| crystal | symmetry | case | functional | remark | result |
|---|---|---|---|---|---|
| C4H8CuN2O4 | P2_1/c | at p = 6 GPa | HSE06+D3 | - | net magnetic moment 0.05 μB/atom |
| TiNiGe4 | F222 | - | HSE06 hybrid DFT | - | formation energy -0.06 eV/atom |
| ordered Mg0.25Cd0.5Hg0.25Te | P3m1 | P3m1 configuration, 20% heteroatomic pairs | DFT-LDA | - | volume 33.3 Å³/atom |
| Ta4Cu5 | I4/mmm | - | DFT-LDA | - | density of states within about 0.2 eV of the Fermi level 0.636 states/eV per atom |
| LaPdZn | Pnma | -2% uniaxial strain along [001] | HSE12s | - | calculated band gap 0.00 eV |
| Pd5Ni | P-62m | - | DFT (PBEsol) | - | bulk modulus 202 GPa |
| ordered In0.375Al0.625P0.125As0.875 | Pm | - | PBE0-1/3 | - | onset of strong absorption (10 per μm) 3.926 eV; reflectance at 589 nm 22.95 %; refractive index at 589 nm 2.839; extinction coefficient at 589 nm 0.000; refractive index at 193 nm 2.787; extinction coefficient at 193 nm 3.316 |
| V2Hf2O7 | C2/m | - | DFT-LDA | - | net magnetic moment 0.36 μB/atom |
| CaNa2I4 | C2/m | - | HSE06 hybrid DFT | doubtful: it includes the strain energy of another functional's geometry | formation energy -1.57 eV/atom |
| TaSn2Pt2S10 | C2/m | - | r2SCAN+D3(BJ) | - | density 5.995 g/cm³; mean distance to the nearest neighbour 2.441 Å; lattice constant a 30.63 Å; lattice constant b 3.587 Å; lattice constant c 5.694 Å; β of the conventional cell 90.29 ° |
| ordered Ta0.3Nb0.7 | C2/m | - | r2SCAN meta-GGA | - | shortest distance from Ta to its first shell of neighbours 2.840 Å; longest distance from Ta to its first shell of neighbours 2.885 Å |
| Au2SiSe2S | Cmc2_1 | - | r2SCAN meta-GGA | - | volume 26.3 Å³/atom |
| CoN | F-43m | - | BLYP | - | volume 10.0 Å³/atom |
| VW3O8 | Pmmm | - | mBEEF | doubtful: it includes the strain energy of another functional's geometry | energy relative to the Immm order 26.54 meV/atom |
| SnSSe | I2_12_12_1 | - | DFT-LDA | doubtful: it includes the strain energy of another functional's geometry | formation energy -0.29 eV/atom |
| Sn5Pb3Si2 | Imm2 | under biaxial strain of -4.5% in the (010) plane | SevenNet-0 (machine-learned potential) | doubtful: it relaxed to a cell whose proportions differ from the given one's by over 8% | energy relative to the unstrained cell 17.33 meV/atom; mean in-plane stress, positive in tension -1.502 GPa |
| C2F6Te | P2_1/m | - | MVS | - | calculated band gap 2.88 eV |
| PbCdF4 | P4/mmm | - | LDA+U | - | mean electron effective mass 0.46 m_e |
| VS2 | Pa-3 | parallel spin configuration | DFT (PBEsol) | - | volume 16.2 Å³/atom |
| KCuSe | P6_3/mmc | - | HSE06 hybrid DFT | doubtful: it includes the strain energy of another functional's geometry | formation energy -0.84 eV/atom |
| Cd3In | Pm-3m | under biaxial strain of +0.8% in the (001) plane | SevenNet-l3i5 (machine-learned potential) | - | energy relative to the unstrained cell 0.117 meV/atom; mean in-plane stress, positive in tension 0.098 GPa |
| RuPd3Ir2Si3 | Ima2 | - | r2SCAN meta-GGA | - | density 11.65 g/cm³; mean distance to the nearest neighbour 2.406 Å; lattice constant a 7.451 Å; lattice constant b 10.79 Å; lattice constant c 6.302 Å |
| CsPrS2 | R-3m | at 1 GPa | BEEF-vdW | doubtful: the cells may be in different spin or electronic states, so their differences needn't come from the stated change | density of states within about 0.2 eV of the Fermi level 1.134 states/eV per atom; mean Fermi velocity 0.640 10⁵ m/s; largest spin moment on one atom 1.971 μB |
| ZrCo5NiGe6 | Cmm2 | under biaxial strain of +1% in the (010) plane | DFT (PBEsol) | - | net magnetic moment 0.02 μB/atom |
| VMoN2 | P-6m2 | - | PET-OMat-S (machine-learned potential) | - | formation energy -0.85 eV/atom |
| Mn2Se3 | R-3 | - | r2SCAN meta-GGA | - | net magnetic moment 0.00 μB/atom |
| HfTi3O8 | Immm | -0.8% uniaxial strain along [100] | HSE06 hybrid DFT | - | calculated band gap 3.60 eV |
| Ga5P3As2 | C2 | -3% biaxial strain in the (010) plane | DFT-LDA | - | hole mass (harmonic mean over directions) 0.162 m_e |
| Mn3Co2PtNi2 | Fmm2 | - | DFT (PBEsol) | doubtful | volume 11.5 Å³/atom |
| NbPt3 | Pm-3m | +1.5% uniaxial strain along [001], other dimensions held | DFT (PBEsol) | - | density of states within about 0.2 eV of the Fermi level 1.366 states/eV per atom; mean Fermi velocity 2.498 10⁵ m/s; energy relative to the unstrained cell 3.908 meV/atom; uniaxial stress, positive in tension 5.542 GPa |
| CaSnN2 | P4/nmm | - | MACE-MPA-0 (machine-learned potential) | - | formation energy -0.30 eV/atom |
| Al3B3N4Sb2 | P3m1 | - | PET-OMat-S (machine-learned potential) | doubtful: it includes the strain energy of another functional's geometry | formation energy -0.23 eV/atom |